{"formula": "the reaction PO* → O* + P* on Ni-terminated δ-Ni2Si(100) (axes b < a < c)", "xc": "rev-vdW-DF2", "d(O–P) at the transition state for the bond being cleaved [Å]": 2.17, "modulus of the imaginary harmonic frequency of the transition structure on a rigid slab [cm⁻¹]": 140, "net adsorbate charge at the transition state from Bader analysis [e]": -1.21, "zero-point energy correction to the forward activation energy [eV]": -0.01}